DD-RSH-CAM gives ordered GaSe₀.₅S₀.₅ in P2/m a theoretical smallest direct gap of 2.554 eV.

HSE06+D3(BJ) gives ZrHfS3Se in Cm a theoretical smallest direct gap of 1.370 eV.